DFT results

compound, space group, method, result
TlSiP, "R3m, No. 160", r2SCAN, C44 31.36 GPa; Poisson's ratio ν_H in the Hill approximation 0.259; v_L (polycrystal) 4.385 km/s; isotropic aggregate V_S 2.502 km/s; Debye temperature from elastic constants 284.3 K
NiMn2TiO6, R3, r2SCAN, C44 75.64 GPa; largest local magnetic moment (spin contribution) 4.086 μB; Poisson's ratio ν_H in the Hill approximation 0.318; v_L (polycrystal) 7.748 km/s; isotropic aggregate V_S 4.004 km/s; Debye temperature from elastic constants 618.7 K
CdGe3C2, P3m1, PET-OMat-S (machine-learned potential), C44 41.42 GPa; Poisson's ratio ν_H in the Hill approximation 0.284; v_L (polycrystal) 4.681 km/s; isotropic aggregate V_S 2.572 km/s; Debye temperature from elastic constants 329.6 K
Cs2RhCl5, "P4/mmm, No. 123", SevenNet-0 (machine-learned potential), C44 4.61 GPa; Poisson's ratio ν_H in the Hill approximation 0.292; v_L (polycrystal) 2.407 km/s; isotropic aggregate V_S 1.303 km/s; Debye temperature from elastic constants 132.9 K
NbWSi2C4, P3m1, PET-OMAD-S (machine-learned potential), C44 4.29 GPa; Poisson's ratio ν_H in the Hill approximation 0.416
Mg3WAu12, "P4/mmm, No. 123", EAM (force field), C44 41.59 GPa; Poisson's ratio ν_H in the Hill approximation 0.404; v_L (polycrystal) 3.238 km/s; isotropic aggregate V_S 1.300 km/s; Debye temperature from elastic constants 168.4 K
Al4NPAs2, "P3m1, No. 156", GFN1-xTB (tight binding), C44 20.42 GPa; Poisson's ratio ν_H in the Hill approximation 0.334; estimated Vickers hardness (empirical correlation) 4.086 GPa; v_L (polycrystal) 5.768 km/s; isotropic aggregate V_S 2.881 km/s; Debye temperature from elastic constants 358.9 K
ordered Hg0.25Zn0.75Se0.5Te0.5, "R3m, No. 160", MACE-MPA-0 (machine-learned potential), C44 15.92 GPa; Poisson's ratio ν_H in the Hill approximation 0.319; v_L (polycrystal) 3.406 km/s; isotropic aggregate V_S 1.755 km/s; Debye temperature from elastic constants 191.8 K